Simulation summary

Crystal  Space group  System  Method  Remark  Result
YAl2BN4  Pm  -  PBE  -  volume 12.3 Å³ per atom
Ge3N8Si3  R3, #146  -1% (0001) biaxial strain  MACE-MPA-0 (machine-learned potential)  -  volume 10.6 Å³ per atom
In2Si2O7  C2/m  +3% biaxial strain in the (100) plane, other dimensions held  LDA  doubtful  hole mass (harmonic mean over directions) 2.023 m_e; energy relative to the unstrained cell 22.38 meV/atom
Hf2SSe3  -  nanosheet, uniaxial strain εxx = +0.8%, x ∥ shortest lattice vector  PBEsol  -  transverse strain in the plane -0.158 %
Nb3P4Ta  C2, #5  -  PBEsol  -  volume 15.5 Å³ per atom
Mg3CdZn4O8  Pm  +3% shear strain between [001] and [010]  r²SCAN+D3(BJ)  -  hole mass (harmonic mean over directions) 0.824 m_e
O6Si2Zr  C222, #21  P = 3 GPa  PBEsol  -  volume 16.6 Å³ per atom
GeSi  P3m1, #156  -1% (10-10) biaxial strain  PET-MAD-S 1.6 (machine-learned potential)  -  volume 21.1 Å³ per atom
GeSi3  Pmm2, #25  P = 2 GPa  PET-OMAD-S (machine-learned potential)  -  volume 20.1 Å³ per atom
PtSi2Zr  Pmn2_1, #31  +2.4% (010) biaxial strain  PET-OMat-S (machine-learned potential)  -  volume 16.3 Å³ per atom
perovskite-type rubidium niobate  Amm2, #38  under uniaxial strain of +1.2% in the [001] direction  PBE0  -  calculated smallest direct gap 5.245 eV
In2Al3NAs4  R3m  -  GFN1-xTB (tight binding)  -  volume 21.6 Å³ per atom